First-principles data

Task: estimate the r2SCAN+rVV10 result for triclinic C₁₆H₁₈CuN₄O₁₂ (P1̄, No. 2).
Answer: net magnetic moment μ 0.0 Bohr magnetons per atom

Task: estimate the r2SCAN result for trigonal SrAgIO₆ (P312, No. 149).
Answer: net magnetic moment μ 0.0 Bohr magnetons per atom

Q: What does r2SCAN give for MnFeGa (Pnma)?
A: The net magnetic moment μ is 1.9 Bohr magnetons per atom.

Q: What does r2SCAN give for orthorhombic V₃MoCr₄ intermetallic (Pmmm, No. 47)?
A: The net magnetic moment μ is 0.2 Bohr magnetons per atom.

Task: estimate the r2SCAN result for triclinic Sr₈NiRh₂ intermetallic (P1̄, No. 2).
Answer: net magnetic moment μ 0.0 Bohr magnetons per atom

Task: estimate the r2SCAN result for cubic manganese ruthenium rhodium silicide MnRuRhSi (F4̄3m, No. 216).
Answer: net magnetic moment μ 0.0 Bohr magnetons per atom

Task: estimate the r2SCAN+U result for CsLiPuBr5 (C2/c).
Answer: net magnetic moment μ 0.6 Bohr magnetons per atom

Q: What does r2SCAN give for cubic copper zinc selenide CuZn₃Se₄ (P4̄3m, No. 215)?
A: The net magnetic moment μ is 0.0 Bohr magnetons per atom.

Q: What does r2SCAN give for Y7Rh3 (P63mc)?
A: The net magnetic moment μ is 0.0 Bohr magnetons per atom.

Q: What does r2SCAN give for rhombohedral EuGa₂Sb₂O₇ (R32, No. 155)?
A: The net magnetic moment μ is 0.6 Bohr magnetons per atom.

Task: estimate the r2SCAN+U result for rhombohedral manganese platinum fluoride MnPtF₆ (R3̄, No. 148).
Answer: net magnetic moment μ 0.0 Bohr magnetons per atom

Q: What does r2SCAN give for Sc4CoIn (Immm)?
A: The net magnetic moment μ is 0.0 Bohr magnetons per atom.